Computed values

With HSE, we obtain for lutetium scandate (P63cm, no. 185) a computed bandgap energy of 4.7 eV.
With r²SCAN+rVV10, we obtain for ordered Sn0.125Si0.875 (P-43m, no. 215) a computed bandgap energy of 0.3 eV.